Q: What does PBEsol+D3(BJ) give for a sheet of In4Se3S (remark: doubtful)?
A: The E_vac − E_VBM is 6.0 eV.

Q: What does PBE0@PBE give for rhombohedral ordered Si₀.₅Ge₀.₅(0001) surface (R3̄m) (H-capped slab of thickness 12.9 Å)?
A: The E_vac − E_VBM is 5.3 eV.